Simulation summary

According to hybrid DFT (HSE06), Zn on Si's site next to Zn on Si's site in diamond cubic Si (Fd-3m) (in its lowest form at each charge) has a defect relaxation volume in charge state -1 at E_F = E_VBM of 7.0 Å3, a relaxation volume of the defect with charge -1, electron chemical potential at the CBM of 9.8 Å3, a minimum dE_f/dε over defect orientations for biaxial tensile strain in the (001) plane, q = -1, E_F at the VBM of -77 meV/%, a max. slope of formation energy vs. (001) biaxial tensile strain across orientational variants of the defect, q = -1, E_F = VBM of -42 meV/%, a strain derivative of the defect formation energy for uniaxial stress along [110] (tensile strain positive), charge state -1, E_F at the VBM, minimum over defect orientations of -106 meV/% and a max ∂E_form/∂ε for [110] uniaxial stress, tension positive, maximum taken over orientations, charge state q = -1, ε_F = VBM of 34 meV/%.

At the DD-r2SCAN level, a pair made of Ga at the Si position and vanadium at the Si position in 4H-silicon carbide (P6_3mc) (ground-state configuration in each charge state) (remark: not checked against measurements) shows a relaxation volume ΔV_rel of the 0 charge state of 6.1 Å3, a strain derivative of the formation energy in charge state 0 under tensile biaxial strain in the (001) plane of -201 meV/%, a rate of change of the formation energy with uniaxial-stress tensile strain along [100], q = 0, lowest value over orientations of -86 meV/% and a rate of change of the formation energy with uniaxial-stress tensile strain along [100], q = 0, highest value over orientations of -77 meV/%.

At the DFT (r2SCAN) level, S on N's site next to a vacancy of N in BN (F-43m) (in the lowest form on its migration path) (remark: the pair may not be bound; not checked against measurements) shows a defect relaxation volume in charge state +2 at E_F = E_VBM of 8.7 Å3 and a relaxation volume of the defect with charge +2, electron chemical potential at the CBM of 9.8 Å3.

According to hybrid DFT (HSE06), the (S_O–Ta_Hf) defect complex in monoclinic hafnia (P2_1/c) (ground-state configuration in each charge state) (remark: not checked against measurements) has a defect relaxation volume in charge state -1 at E_F = E_VBM of 4.8 Å3 and a relaxation volume of the defect with charge -1, electron chemical potential at the CBM of 4.7 Å3.

At the DFT (r2SCAN) level, an additional atom of silicon in cubic NiSi2 (nickel disilicide) (Fm-3m) (in a Ni site, the original Ni pushed off it) (remark: the real crystal may never be dilute in its defects; another form may be the real one) shows a relaxation volume in a 192-site supercell of 26.5 Å3, a d_min(defect–Ni) of 2.10 Å and a Bader charge on the Si point-defect atom of 0.77 e.

At the DFT-PBEsol level, the (Mg_Zn–V_Zn) defect complex in zinc blende ZnS (F-43m) (at the lowest point of the migration energy curve) (remark: a rival form or path lies close; not checked against measurements) shows a defect relaxation volume in charge state -2 at E_F = E_VBM of -5.3 Å3 and a relaxation volume of the defect with charge -2, electron chemical potential at the CBM of -22.8 Å3.

At the hybrid DFT (HSE06) level, the (F_O–La_Zr) defect complex in zircon (ZrSiO4) (ground-state configuration in each charge state) (remark: not checked against measurements) shows a defect relaxation volume in charge state +1 at E_F = E_VBM of 18.2 Å3 and a relaxation volume of the defect with charge +1, electron chemical potential at the CBM of 22.6 Å3.

At the DD-r2SCAN level, the point defect Fe_B in cubic boron arsenide (F-43m) (ground-state configuration in each charge state) (remark: the spin is unsure; not checked against measurements) shows a relaxation volume ΔV_rel of the 0 charge state of 15.5 Å3, a strain derivative of the formation energy in charge state 0 under tensile biaxial strain in the (001) plane of -216 meV/% and a strain derivative of the defect formation energy under uniaxial tension along [110], charge state 0 of -106 meV/%.